First-principles data

Task: estimate the B3LYP-D4/C-PCM with no outer waters result for [Ga(N₂H₅)(OH)(H₂O)₄]³⁺ in aqueous solution (octahedral, singlet, ligand bound by 1 amine N, protonated at amine N; ligand, in any protonation state: hydrazine).
Answer: Ga–N(amine) bond length 2.159 angstrom, length of the Ga–O(H) bond 1.868 angstrom, shortest Ga–Ow bond distance 2.025 angstrom and longest Ga–OH2 bond length 2.040 angstrom